[HSE06@PBE] (001)-oriented ordered Si₀.₅Ge₀.₅ surface in Pmma, no. 51, H-terminated 16.8 Å slab: E_vac − E_CBM = 3.5 eV
[HSE06@PBE] zinc-blende GaN in F-43m, (110) surface, 7.9 Å film: E_vac − E_CBM = 3.9 eV [measured: GaN (P63mc): electron affinity = 4.11 eV]
[DFT (LDA)] (112̄0)-oriented MgCd₂SeTe₂ surface in P3m1, no. 156, slab thickness = 8.9 Å: E_vac − E_CBM = 4.1 eV
[PBE0@PBE] (101̄0)-oriented 4H-SiC surface in P6₃mc, no. 186, H-terminated 8.0 Å slab: E_vac − E_CBM = 1.6 eV
[DFT-r2SCAN] (101̄0)-oriented α-quartz SiO₂ surface in P3₁21, no. 152, slab thickness = 15.9 Å: E_vac − E_CBM = 4.3 eV [measured: SiO2 (phase not stated): electron affinity = 0.9 eV]
[DFT (LDA)] SnGeSeTe in P21/m, sheet, 4 layers: E_vac − E_CBM = 4.3 eV
[DFT-PBEsol] WMoS4, sheet: E_vac − E_CBM = 4.2 eV
[DFT-PBE] (112̄0)-oriented 2H-CuAlO₂ surface, slab thickness = 5.8 Å: E_vac − E_CBM = 3.3 eV
[HSE06@PBE] YAlO3, (11-20) film, about 8 Å thick (on the ordered crystal's own axes), with S for the outermost O: E_vac − E_CBM = 3.8 eV
[DFT-PBEsol] (101̄0)-oriented wurtzite MgO surface in P6₃mc, no. 186, slab thickness = 14.3 Å: E_vac − E_CBM = 2.6 eV [measured: MgO (Fm-3m): electron affinity = 0.85 eV]
[revPBE+D3] (111)-oriented Mg₃P₂ surface in Pn3̄m, no. 224, slab thickness = 13.8 Å: E_vac − E_CBM = 2.5 eV
[DFT-PBE] ordered GeTe₀.₇₅Se₀.₂₅, nanosheet: E_vac − E_CBM = 3.4 eV
[HSE06@PBE] (100)-oriented ordered Ga₀.₅Al₀.₅As surface in Pmn2₁, no. 31, slab thickness = 4.0 Å: E_vac − E_CBM = 3.4 eV
[DFT (LDA)] Ga3Al2As5 in Imm2, (100) surface, 4.1 Å film: E_vac − E_CBM = 3.7 eV
[PBE+D3(BJ)] InGaSSe in P3m1, no. 156, nanosheet, 4-layer slab (remark: doubtful): E_vac − E_CBM = 4.2 eV
[HSEsol] NiSnBr₆ in R3, no. 146, nanosheet, 2-layer slab: E_vac − E_CBM = 5.0 eV
[HSE06@PBE] argutite (GeO₂), (100) surface, slab thickness = 8.9 Å: E_vac − E_CBM = 5.9 eV
[DFT-PBE] (100)-oriented PdPtS₂ surface in P2/m, no. 10, slab thickness = 21.4 Å: E_vac − E_CBM = 5.4 eV
[HSE06@PBE] Nb₂SeS₃Br₄ in Cm, no. 8, nanosheet, layer number N = 1: E_vac − E_CBM = 3.6 eV
[DFT (LDA)] (010)-oriented wolframite InTaO₄ surface, slab thickness = 17.4 Å: E_vac − E_CBM = 4.3 eV
[PBEsol+D3(BJ)] GaAlInP3 in P3m1, (11-20) surface, 4.0 Å film: E_vac − E_CBM = 3.8 eV
[DFT (LDA)] Hf4ZrS10 in C2/m, sheet, 1 layer: E_vac − E_CBM = 5.4 eV
[HSE06@PBE] (112̄0)-oriented BaMgC₂O₆ surface in R3̄m, no. 166, slab thickness = 10.1 Å: E_vac − E_CBM = 2.0 eV
[DFT-PBE] (110)-oriented CsCl-type CsH surface in Pm3̄m, no. 221, slab thickness = 16.3 Å: E_vac − E_CBM = 0.8 eV
[DFT-r2SCAN] rosiaite (PbSb₂O₆), (112̄0) surface, slab thickness = 10.8 Å: E_vac − E_CBM = 4.8 eV
[HSE06@PBE] Mg2Zn4S3Te3 in Cm, (010) surface, 6.2 Å film: E_vac − E_CBM = 3.1 eV
[DFT-PBE] ordered MoS₁.₅Te₀.₅, nanosheet (remark: doubtful): E_vac − E_CBM = 3.6 eV
[DFT-PBE] HfSnSeS₃, nanosheet: E_vac − E_CBM = 6.2 eV
[HSE06+D3(BJ)] (110)-oriented cubic KBH₄ surface in F4̄3m, no. 216, slab thickness = 9.5 Å: E_vac − E_CBM = 1.0 eV
[DFT-PBEsol] (111)-oriented cubic Cs₂ZrI₆ surface, slab thickness = 20.0 Å: E_vac − E_CBM = 3.8 eV
[DFT-PBEsol] (112̄0)-oriented alpha-GeTe surface, slab thickness = 6.2 Å: E_vac − E_CBM = 4.4 eV [measured: GeTe (R3m): electron affinity = 4.2 eV (2e+20 carriers per cm³, from Al-Al2O3-GeTe junction, tunnelling)]
[rev-vdW-DF2] BP in P6₃/mmc, no. 194, nanosheet, 3-layer slab: E_vac − E_CBM = 5.1 eV